First-principles data

GGA-PBEsol run on Ni2AuSn4 (space group R-3m), Pd substituting for Au, 1 in 4 finished: substitution energy = -0.59 eV
HSE run on D022 VPt3, Pd_Pt (site 1 of 2), site fraction 1/24 finished: average DOS within approximately ±0.4 eV of the Fermi level = 0.583 states/eV per atom, near-E_F spin polarization = 37.53 %, M_tot per cell = 9.831 μB, largest on-site spin moment = 1.920 μB
GGA-PBEsol run on tetragonal CuRh2O4, Cl_O, site fraction 1/16 (remark: doubtful) finished: substitution energy = 1.32 eV
r²SCAN run on CuAlSeTe (space group Cc, monoclinic) finished: Debye temperature from elastic constants = 275.6 K
r2SCAN+rVV10 run on Nb2WRuO8 (space group Cmmm), (010) surface, 3.4 Å film (remark: doubtful: a missing or small moment may come from starting with too little spin, or none) finished: average DOS within approximately ±0.2 eV of the Fermi level = 1.074 states/eV per atom
DFT-LDA run on Ti2TeSe6 (space group C2/m, monoclinic), isolated sheet, 2 monolayers finished: conduction band minimum below the vacuum level = 5.50 eV
DD-RSH-CAM run on K2MnH6 (space group Fm-3m, cubic), Re_Mn, site fraction 1/4 (remark: doubtful) finished: calculated largest spacing between adjacent energy levels near the Fermi level = 3.097 eV
r²SCAN run on ZrIrIn5 (space group P4/mmm), neutral Zr-on-In antisite (12-fold site), 28-atom cell, from the pure elements finished: defect formation enthalpy ΔH_f = -0.50 eV
r²SCAN run on Pd2NiAu (space group P4/mmm), Ag substituting for Au, 12.5% Ag finished: lattice parameter a = 2.816 Å, c-axis length = 7.363 Å, mean distance between the dopant and its 12 nearest neighbours = 2.843 Å, per-atom volume change ΔV/V_0 = 0.071 %
rVV10 run on 1T-vanadium diselenide, Sn_Se, site fraction 1/18 finished: lattice parameter a = 3.433 Å, c-axis length = 6.150 Å, mean distance between the dopant and its 3 nearest neighbours = 3.017 Å, per-atom volume change ΔV/V_0 = 0.538 %
r²SCAN run on BaLaNO (11-20) surface (space group R3m, rhombohedral), 9.4 Å thick layer finished: calculated band-gap energy = 1.17 eV
HSE run on SrSc4Zn5 (space group P4/mmm), (110) surface, 9.6 Å film (remark: doubtful: it includes the strain energy of another functional's geometry) finished: surface energy σ = 1.11 J/m^2
r²SCAN run on InSbSe3, V_Sb⁰ in a sheet, simulation box of 35 atoms finished: thickness between the outermost atoms = 6.643 Å, average outward relaxation of the first-neighbor shell around the defect = 0.053 Å, displacement d_max of the most displaced host atom = 0.197 Å
r²SCAN run on Ac2ZnMnO6 (space group C2/m, monoclinic), V_O⁰ (site 1 of 2), simulation box of 30 atoms finished: average outward relaxation of the first-neighbor shell around the defect = -0.080 Å, displacement d_max of the most displaced host atom = 0.127 Å
SG4 run on MgRu2Al3 (101) surface (space group P4/mmm, tetragonal), 11.7 Å thick layer (remark: doubtful: it includes the strain energy of another functional's geometry) finished: surface energy σ = 2.43 J/m^2
PBEsol+D3 run on MgCdHgS3, (010) slab, approximately 8 Å in thickness, {100}-oriented with respect to the parent tetragonal axes finished: conduction band minimum below the vacuum level = 4.35 eV